DFT results

## Fe3In in Fm-3m
r2SCAN meta-GGA results
net magnetic moment μ: 2.02 μB per atom

## BiAsSe in Pnma
HSE06 hybrid DFT results
remark: doubtful: it includes the strain energy of another functional's geometry
ΔE_f: -0.16 eV per atom

## BaCa2Sn in Cmcm, under biaxial strain of +1.6% in the (001) plane, other dimensions fixed
MACE-MPA-0 (machine-learned potential) results
remark: doubtful: it relaxed to a cell whose proportions differ from the given one's by over 8%
E_strain: 3.601 meV/atom
mean in-plane stress (negative in compression): 0.863 GPa

## YRu2Li3 in P6/mmm
HSE06 hybrid DFT results
ΔE_f: 0.09 eV per atom

## Zr2FeIn3 in P63/mmc
r2SCAN meta-GGA results
remark: not the ground state; doubtful
maximum local spin moment: 2.943 Bohr magnetons

## SrBiFeZrO6 in R3
PET-OMat-S (machine-learned potential) results
remark: not the ground state
isotropic shear modulus μ (Hill approximation): 59.16 GPa
VRH-averaged elastic modulus E: 152.1 GPa
elastic stiffness coefficient c11: 226.7 GPa
elastic stiffness coefficient c12: 109.2 GPa
elastic stiffness coefficient c13: 61.98 GPa
elastic stiffness coefficient c33: 168.7 GPa

## Sm2YMn4Sn4 in Immm
PBEsol+SOC results
net magnetic moment μ: 2.26 μB per atom

## GeSe in P63/mmc, at 1 GPa
r2SCAN meta-GGA results
cell parameter a: 3.867 Å
lattice parameter c: 6.911 Å
volumetric mass density: 5.626 g/cm3
average nearest-neighbor distance: 2.823 Å
shortest Ge–neighbor distance in the first coordination shell: 2.823 Å
longest Ge–neighbour distance in the first coordination sphere: 2.823 Å
measured: GeSe (orthorhombic, Pnma) at ambient pressure: density 5.6 g/cm³ (298 K)

## Ta2Co in I4/mcm, uniaxial [001] strain of -0.8%
DFT (PBEsol) results
remark: doubtful: the average over energy may be far from the value at the Fermi level itself, and can even change the other way
DOS within ~0.2 eV of E_F: 0.817 states/eV per atom

## Ti3WAlCo in Amm2
PBEsol+DMFT results
largest persistent d-electron local moment in the paramagnet: 0.615 Bohr magnetons
max. instantaneous d moment: 1.625 Bohr magnetons
mass enhancement m*/m: 1.478

## MnRh5Cu2 in I4/mmm, biaxial ε_∥ = -0.8%, (100) plane
HSE06 hybrid DFT results
DOS within ~0.2 eV of E_F: 0.640 states/eV per atom
spin polarization near the Fermi level: 28.35 %
maximum local spin moment: 4.225 Bohr magnetons

## BiSbCrO5 in P-1
PBE+U results
net magnetic moment μ: 0.38 μB per atom

## Cr3Ge in Fm-3m
WC results
remark: doubtful
V/N: 12.1 Å³ per atom

## PdCuAsO in P4/nmm, under biaxial strain of +1.5% in the (001) plane, other dimensions fixed
r2SCAN meta-GGA results
remark: doubtful
E_strain: 5.634 meV/atom

## C14H18Br2At2N2 in P-1
v2-sregTM results
remark: doubtful
harmonic mean of the directional hole effective masses: 3.833 m0

## RuAl4Ni5 in P3m1, on the lattice of RuCo4Ni5
HISS results
net magnetic moment μ: 0.33 μB per atom